| formula | symmetry | functional | remark | result |
|---|---|---|---|---|
| nickel diantimonide (101) (Pnnm) grown on tungsten carbide (101̄0) (P6̄m2) | - | r2SCAN+rVV10 | - | work of separation (WoS) 2.10 J/m2; shortest interfacial contact distance 2.00 Å; work function difference (NiSb₂ minus WC) -0.766 eV |
| MgAsSe₃ bilayer | - | r2SCAN+rVV10 | this method failed a lab check: work of separation | reversible work of separation per unit interface area 0.247 J/m2 |
| amorphous alumina–Ni₃Ti interface | - | r2SCAN with HSE06 band edges | a learned potential made the glass; doubtful | Schottky barrier to the valence band 4.20 eV |
| CuNbO₃ (021) (C2/m)/lead iodide (0001) (P6₃mc) [4H polytype] interface | - | r2SCAN+rVV10 with HSE06 band edges | - | VBO (CuNbO₃ relative to PbI₂) 0.171 eV; CBO (CuNbO₃ relative to PbI₂) 0.213 eV |
| silver gallium selenide (101) (I4̄2d)/InGaO₃ (112̄0) (P6₃/mmc) interface | - | r2SCAN+rVV10 with HSE06 band edges | - | VBO (AgGaSe₂ relative to InGaO₃) 2.34 eV; CBO (AgGaSe₂ relative to InGaO₃) 0.429 eV |
| barium tungstate (001) (I4₁/a) covered by nickel monoboride (110) (Cmcm) | - | r2SCAN+rVV10 with HSE06 band edges | this method failed a lab check: a barrier's change between two metals on one substrate | Schottky barrier to the conduction band 1.95 eV; Schottky barrier to the valence band 4.27 eV |
| 1L-MoSTe/1L-Mo₀.₇₅W₀.₂₅S₂ | - | HSE06 with r2SCAN's spin-orbit shift | - | calculated band gap of Mo₀.₇₅W₀.₂₅S₂ 2.06 eV; calculated band gap of MoSTe 1.49 eV |
| 1L-lanthanum oxychloride/1L-MoSeTe | - | r2SCAN+rVV10 | - | interlayer binding energy per unit area 13.2 meV/Å^2; interlayer separation 3.61 Å; interface dipole potential step -0.0586 eV |
| Pca21 PtGeSe(010) on Fd-3m ZnCr2O4(100) | - | r2SCAN+rVV10 | - | shortest interfacial contact distance 2.21 Å; interfacial dipole energy -0.170 eV |
| ScFe₆Ga₆ | Immm | r2SCAN meta-GGA | - | in-plane strain for the best simple epitaxial match to the silicon (111) substrate 21.1 % |
| I4/mmm Mn3Ga(001) on P4/mmm FePt(001), fit 2 | - | r2SCAN+rVV10 | - | work of separation (WoS) 5.24 J/m2; shortest interfacial contact distance 2.61 Å; work function difference (Mn₃Ga minus FePt) -0.283 eV |
| ruthenium aluminide (110) (Pm3̄m) grown on Ca₂AsI (101̄4) (R3̄m) | - | r2SCAN+rVV10 | this method failed a lab check: work of separation | work of separation (WoS) 1.69 J/m2 |